Computed values

Within r2SCAN meta-GGA, an extra Ag atom in amorphous Zn2SiO4 (charge +1, Fermi level at mid-gap, mean over cells' lowest sites) (remark: not checked against measurements; a learned potential made the glass; the glass settled further in some cells) is found to have a formation energy in the Ag-rich limit (bulk Ag reference) of 0.34 eV and a solution energy relative to a free Ag atom of -2.53 eV.